First-principles data

formula	case	functional	vacuum-referenced highest occupied level of the reacted slab once any volatile product has desorbed [eV]	vacuum-referenced LUMO level of the slab after the step and desorption of any gaseous product [eV]	change in slab dipole per cell along the outward normal from before to after the step, once any volatile product has left [e Å]
α-cristobalite SiO2(101) with a single-silanol surface concentration of 4.9 × 10¹⁴ cm⁻²	reaction Si-O-H* + GaMe3 → Si-O-GaMe2* + CH4 (next cycle's ligand exchange; following O-H* + SiCl4 → O-SiCl3* + HCl and then O-SiCl3* + H2O → O-SiCl2(OH)* + HCl and then O-SiCl2(OH)* + H2O → O-SiCl(OH)2* + HCl and then O-SiCl(OH)2* + H2O → O-Si(OH)3* + HCl; the grafted Si is bonded to one O of the surface), 1.63 nm² surface cell	r²SCAN+rVV10	-6.90	-1.60	-0.16